crystal & symmetry & case & method & remark & result \\
\hline
Au2InGa2 & P63/mmc & (10-10) top surface, current along [-12-10], single crystal with fully diffuse surfaces & r²SCAN + a Boltzmann size-effect model & not checked against measurements; its bulk resistivity comes from a calculation that missed its lab check & square-wire resistivity at 295 K (5 nm wide) 28.7 μΩ cm; square-wire resistivity at 295 K (10 nm wide) 19.0 μΩ cm; square-wire resistivity at 295 K (20 nm wide) 14.1 μΩ cm \\
aqueous species Ga(C$_2$H$_4$NO$_2$)(H$_2$O)$_4$²⁺ & - & octahedral, singlet, ligand bound by 1 amine N and 1 carboxyl O; ligand, in any protonation state: glycinate & ωB97M-V/SMD//B3LYP-D4 with no outer waters & - & HOMO energy -10.547 eV; LUMO energy (may be a diffuse state) 0.218 eV; continuum solvation energy -1090.0 kJ/mol; dipole moment (about the center of mass) 22.87 D \\
amorphous InGaZnO4 of low density (5.24 g/cm³) & - & O atom (bonded to 2 In and 1 Ga; to 3 In and 1 Ga without the defect; 3.05 Å from the defect) at an O vacancy (charge 0; the missing O was bonded to 1 In, 2 Ga and 1 Zn; nearest metals Zn at 1.7 Å, Ga at 1.8 Å, Ga at 1.9 Å, In at 2.5 Å and Zn at 3.7 Å) & DFT-r2SCAN & not checked against measurements; a learned potential made the glass; with the core hole its sign may differ & initial-state O 1s binding-energy shift (relative to its element's mean in the defect-free film) -0.12 eV; initial-state O 1s binding-energy shift (relative to the same atom without the defect) -0.22 eV \\
LiNi$_2$Sn & Fm-3m, No. 225 & - & TASK & not checked against measurements; the lattice has imaginary phonons at 295 K in one or more functionals & ballistic conductance per area (across the (001) plane) 1.00 ×10¹⁵ S/m²; ballistic conductance per area (across the (110) plane) 1.02 ×10¹⁵ S/m²; ballistic conductance per area (across the (111) plane) 1.05 ×10¹⁵ S/m²; ballistic conductance per area (mean over all planes) 1.02 ×10¹⁵ S/m² \\
gaseous Ru(chd)(CO)2⁻ & - & doublet, anion of: dicarbonyl(1,3-cyclohexadiene)ruthenium & ωB97X-D3(BJ) & - & lowest Hirshfeld spin population on one carbonyl ligand 0.14; highest Hirshfeld spin population on one carbonyl ligand 0.15 \\
compacted SiO$_2$ glass & - & one triplet O2 molecule, lowest-energy site in one cell, centered 2.47 Å from the nearest atom of the pristine glass, shortest O–O contact 2.65 Å & r²SCAN+rVV10 & not checked against measurements; the glass is a bond-switching model; the search can miss sites where the gas takes an electron or reacts & solution energy (from the free gas, negative if bound) 0.06 eV; zero-point correction to the solution energy 0.04 eV \\
gold (Au) & Fm-3m, No. 225 & interstitial boron at an intrinsic stacking fault on the (111) plane, referenced to its energetically preferred bulk position & RPBE on rescaled r²SCAN geometries (VASP) & not checked against measurements & site energy (0.0 Å from the fault's middle, beside 6 Au) -0.278 eV \\
freestanding HfO$_2$ membrane with (001) faces and 6 cation layers, derived from the monoclinic P21/c polymorph & - & 2×1 cell, bare, doped with 2 N for O and 1 O vacancy per 53 Å² cell, dopants in the middle layers & LDA on r²SCAN+rVV10 geometries & not checked against measurements & solution energy (taking up NH3 and giving off H2O) 3.299 eV per N; magnitude of the change on doping in the vacuum-level step 0.12 eV \\
rearranged form of amorphous Al2O3 with F, after replacing 3.6 O per nm² by 2 F each & - & reaction O(surface) + 2 HF(g) → 2 F(surface) + H2O(g), 1.11 nm² cell & HSE06//r²SCAN+rVV10 & not checked against measurements; a rebuilt layer, which a real surface needn't reach; one patch of a glass that a learned potential made & mean reaction energy (from zero up to this coverage) -1.40 eV; mean reaction energy (from 2.7 per nm² up to this coverage) -1.17 eV \\
Hf_Ti substitutional defect in amorphous Ti$_{42}$C$_{17}$N$_{41}$ & - & averaged over sites & DFT-r2SCAN & not checked against measurements; a learned potential made the glass; some hops differ from the host atom's; sites were chosen for an easy hop of the host's atom & binding energy to a neighbouring Ti vacancy (positive if they attract) 0.26 eV; activation energy of the vacancy hop relative to Ti's own (barrier difference less binding) -0.13 eV \\
a-Si$_3$N$_4$ with an areal density of 4.3 per nm² for NH$_2$ and 4.3 per nm² for NH & - & reaction N-H* + MoO2(acac)2 → N-MoO2(acac)* + Hacac (MoO2(acac)2 = bis(acetylacetonato)dioxomolybdenum) at a full inhibitor layer of acetylacetone (enol) (bound by Hacac + NH2* → C5H7O2* + NH3; 3.4 per nm²), 10 Pa gas pressure, 1.16 nm² cell & transition-state theory on HSE06-D3(BJ)//r²SCAN+rVV10 & not checked against measurements; crowded by its periodic images; from a constrained structure, not a true saddle; its edge-sharing tetrahedra may be unusually reactive; one patch of a glass that a learned potential made; the slab has a lower form; with estimated vibrations & Arrhenius activation energy of the reaction from the adsorbed state (250 °C) 4.88 eV; log10 of the rate constant of the reaction from the adsorbed state in s⁻¹ (250 °C) -35.4 \\
Cu$_2$O(100) slab with 5.6 bridge-bonded OH per nm² (native Cu oxide model) & - & reaction O-H* + Hf(MeCp)2Me(OMe) → O-Hf(MeCp)2Me* + MeOH (Hf(MeCp)2Me(OMe) = methoxo(methyl)bis(methylcyclopentadienyl)hafnium), in-plane cell area 1.43 nm² & r²SCAN+rVV10 & this method missed its lab check on barriers & activation barrier (from the adsorbed state) 0.58 eV; transition-state energy (relative to the separated reactants) -0.64 eV \\
iridium dioxide (IrO$_2$) & P4$_2$/mnm, No. 136 & neutral vacant iridium site, μ_Ir taken from the elemental phase & PBEsol on rescaled r²SCAN geometries & not checked against measurements & defect formation energy 3.05 eV \\
adsorbed HfCl$_4$ on the distorted bare c-TaN(100) surface & - & molecularly adsorbed at 0.65 per nm² & r²SCAN+rVV10 & the thin slab distorts; the surface is metastable, as it has a lower form & deformation energy of the surface 1.15 eV; deformation energy of the adsorbate 2.98 eV; interaction energy of the deformed adsorbate and surface -8.36 eV; nonlocal dispersion term of the adsorption energy -0.82 eV; zero-point energy change on adsorption 0.04 eV; highest harmonic wavenumber of the adsorbate 307 cm-1 \\
solid Rh(C15H21Si) (C15H21Si has SMILES CC1=C(C)C(C[Si](C)(C)c2ccc[cH-]2)=C1C) & - & molecular solid, P-1, 4 f.u. per primitive cell, assumed isostructural with the cobalt analogue & PBE0-D4//rev-vdW-DF2 & the same calculation in rev-vdW-DF2 missed its lab check on differences between like compounds & static sublimation energy (no vibrations) 98.2 kJ/mol; sublimation enthalpy at 298 K (estimated as the static energy minus 2RT) 93.2 kJ/mol; D4 dispersion part of the static sublimation energy 106.9 kJ/mol \\
gas-phase dissociation GeH2Me → GeH2 + CH3 & - & - & r²SCAN-D4//ωB97X-D3(BJ) & not checked against measurements & bond dissociation energy at 0 K 2.19 eV \\
dissociation of adsorbed Al(CH$_3$)$_3$ into adsorbed Al(CH$_3$)$_2$ and CH$_3$ on the Al-terminated Al$_3$Ta(110) surface & - & - & rev-vdW-DF2 & the saddle is mainly another motion than the bond's breaking & Al-C distance in the transition state (breaking bond) 3.39 Å; magnitude of the transition state's imaginary frequency (rigid slab) 66 cm-1; net Bader charge on the adsorbate in the transition state -0.82 e; zero-point correction to the forward barrier -0.02 eV \\
monoclinic zirconium dioxide & - & nitrogen-vacancy pair ($\mathrm{N_{O}}$–$\mathrm{Va_{O}}$), charge 0, spin 1/2, on the O site with 4 Zr at a mean 2.21 Å and the O site with 3 Zr at a mean 2.09 Å, about C1 symmetry, nucleus: Zr with 7 O at 2.06 to 2.28 Å, 3.39 Å from the atom with the most spin & DFT-HSE06 & hardly checked against measurements for such a metal; much of the isotropic part may be the PAW potential's error; the isotropic part is numerically unsure by about 3 MHz; the orbital term is left out, and may be large; the isotropic part lacks core polarization & isotropic ⁹¹Zr hyperfine coupling a -8.84 MHz \\
the gas-phase dissociative electron attachment e⁻ + SiMe3(dmp) → SiMe3⁻ + dmp & - & dmp: 3-dimethylaminopropyl & ωB97M-V//ωB97X-D3(BJ) & not checked against measurements & thermochemical threshold energy at 0 K 2.98 eV \\
the reaction Ru(tmm)(CO)3* + O* → Ru(tmm)(CO)2* + CO2* on Ru(0001) precovered with 10.1 O per nm² & - & 1.59 nm² cell, tmm: trimethylenemethane & harmonic transition-state theory on RPBE//rev-vdW-DF2 & the barrier may be far too high, as the path may not begin at the reactant's lowest pose; the barrier may be too low, as DFT didn't follow the whole path; DFT didn't follow the whole path; may be too fast, as any rise to the separated fragments isn't counted & log10 of the forward rate constant in s⁻¹ (200 °C, per site at unit coverages) -5.8; log10 of the forward rate constant in s⁻¹ (300 °C, per site at unit coverages) -2.5; log10 of the forward rate constant in s⁻¹ (400 °C, per site at unit coverages) -0.2 \\
Ar + K system (two neutral atoms in free space) & - & unrestricted formalism, lowest electronic state obtained & scalar-relativistic r²SCAN & - & net number of unpaired spins (1.3 Å apart) 1; net number of unpaired spins (1.4 Å apart) 1; net number of unpaired spins (1.5 Å apart) 1; net number of unpaired spins (1.6 Å apart) 1; net number of unpaired spins (1.8 Å apart) 1; net number of unpaired spins (2 Å apart) 1 \\
aqueous species Al(HSO$_4$)(H$_2$O)$_5$²⁺ & - & octahedral, singlet, ligand bound by 1 sulfuryl O, protonated at sulfuryl O; ligand, in any protonation state: sulfate & ωB97M-V/SMD//B3LYP-D4 with no outer waters & - & intrinsic atomic orbital charge on Al 1.54 e; intrinsic atomic orbital charge on the hydrogen sulfate ligand -0.67 e; mean intrinsic atomic orbital charge per water ligand 0.22 e; intrinsic atomic orbital charge on the most positive H 0.462 e \\
RhCl(CO)2 adsorbed on Rh(111) precovered with 11.9 H per nm² & - & 1.01 nm² cell & optB88-vdW//rev-vdW-DF2 & the same calculation in rev-vdW-DF2 missed its lab check on clean surfaces & adsorption energy (negative if bound) -2.78 eV; change in adsorption energy from the clean surface (positive if weaker) 0.76 eV \\
ScCl* -> Sc* + Cl* on Al$_3$Sc(111) terminated by both Al and Sc & - & - & optB88-vdW//rev-vdW-DF2 & the same calculation in rev-vdW-DF2 missed its lab check; the saddle has no imaginary mode on a rigid slab & activation barrier from the adsorbed reactant 1.01 eV \\